Calculations on CsIF$_6$ [R$\bar{3}$, rhombohedral] with MS1 yield an average electron effective mass of 2.74 m_e.

With PET-OMat-S (machine-learned potential), we obtain for Ti$_5$In$_4$ [I4/mmm, tetragonal] (strained +6.75% in shear between [100] and [001]) a strain energy per atom of 13.38 meV per atom and a shear stress component of 3.758 GPa.

Calculations on H$_8$TiP$_2$F$_6$ [P$\bar{3}$m1, trigonal] with rev-vdW-DF2 yield a mean atomic volume of 11 Å³ per atom.

With PET-OMat-S (machine-learned potential), we obtain for Fe$_3$Ni$_2$ [P$\bar{3}$m1, trigonal] a shear modulus (VRH average) of 22.18 GPa, an E$_{VRH}$ of 63.36 GPa, an elastic constant C$_{11}$ of 184.9 GPa, an elastic constant C$_{12}$ of 148.5 GPa, an elastic constant C$_{13}$ of 100.0 GPa and an elastic constant C$_{33}$ of 257.1 GPa. Experiment gives Fe0.60Ni0.40 (alloy, Fm-3m) a shear modulus of 72 GPa (paramagnetic-state modulus).

Calculations on Nb$_2$V$_3$Mo [R$\bar{3}$m, rhombohedral] (-3% equibiaxial strain in (0001)) with DFT-LDA (remark: doubtful: the average over energy may be far from the value at the Fermi level itself, and can even change the other way) yield an average DOS within approximately ±0.2 eV of the Fermi level of 0.748 states/eV per atom.

With r2SCANh, we obtain for PbS3 [P21/m] (at 3 GPa) (remark: doubtful) a computed E$_g$^dir of 0.430 eV.

With r2SCAN+D3(BJ), we obtain for As$_2$Se$_3$ [C2/m, monoclinic] (remark: doubtful) a hole effective mass (harmonic mean over directions) of 0.273 m_e.

Calculations on Cr$_3$Si [Fm$\bar{3}$m, cubic] with DFT-LDA yield an average DOS within approximately ±0.2 eV of the Fermi level of 0.865 states/eV per atom, an avg. Fermi velocity v$_F$ of 3.014 10⁵ m/s, a spin polarisation near the Fermi level of -1.85 %, a shear modulus (VRH average) of 95.25 GPa, an E$_{VRH}$ of 254.3 GPa and an elastic constant C$_{11}$ of 328.2 GPa. Experiment gives Cr3Si (Pm-3n) a shear modulus of 137 GPa and a Young's modulus of 350 GPa.